Simulation summary

## cubic CrMnIrSi (space group F$\bar{4}$3m), (110) facet, 8.2 Å film
PBEsol results
remark: doubtful
total magnetic moment per atom: 0.28 Bohr magnetons per atom

## tetragonal CaMn$_4$Ge$_6$ (space group I$\bar{4}$2m)
vdW-DF-C09 results
total magnetic moment per atom: 0.53 Bohr magnetons per atom

## MnSe (space group P63/mmc), (11-20) surface, 9.4 Å film
HSE06 results
remark: not the ground state
total magnetic moment per atom: 2.50 Bohr magnetons per atom

## FeNiGe (space group P-62m)
r²SCAN+rVV10 results
total magnetic moment per atom: 0.84 Bohr magnetons per atom

## trigonal TaFeTe$_2$ (space group P3m1), sheet, 2 layers
r²SCAN+rVV10 results
total magnetic moment per atom: 0.25 Bohr magnetons per atom

## monoclinic MnAlB (space group C2/m), (010) facet, 4.4 Å film
HSEsol results
total magnetic moment per atom: 0.89 Bohr magnetons per atom

## Ca2FeO3Br (space group P4/nmm), sheet, 1 layer
BEEF-vdW results
remark: not the ground state
total magnetic moment per atom: 0.62 Bohr magnetons per atom

## Co3Pt2Ni4 (space group C2/m), (110) surface, 9.7 Å film
PBEsol results
total magnetic moment per atom: 1.01 Bohr magnetons per atom

## MnPt7Si2 (space group I4/mmm)
r²SCAN results
remark: not the ground state
total magnetic moment per atom: 0.45 Bohr magnetons per atom

## PdNiF2 (space group R-3m), (11-20) surface, 7.1 Å film
HSE06 results
total magnetic moment per atom: 0.40 Bohr magnetons per atom

## LaNi9In2 (space group P4/mbm), (100) surface, 4.1 Å film
r²SCAN+rVV10 results
total magnetic moment per atom: 0.37 Bohr magnetons per atom

## tetragonal ScMnCo$_2$C (space group P4/mmm)
HSE12 results
total magnetic moment per atom: 1.22 Bohr magnetons per atom

## rhombohedral MnPdS$_2$ (space group R$\bar{3}$m), (10$\bar{1}$0) facet, 5.4 Å film
HSE06 results
total magnetic moment per atom: 0.70 Bohr magnetons per atom

## hexagonal CoNi (space group P$\bar{6}$m2)
LDA results
total magnetic moment per atom: 1.12 Bohr magnetons per atom
expt.: Co0.5Ni0.5 (alloy, fcc, Fm-3m): saturation moment per atom = 1.173 μB (298 K)

## monoclinic CaIrO$_4$ (space group P2$_1$/c)
LDA results
total magnetic moment per atom: 0.00 Bohr magnetons per atom

## Nb2Mo3WCr2N4 (space group I4mm)
r²SCAN results
remark: doubtful
total magnetic moment per atom: 0.34 Bohr magnetons per atom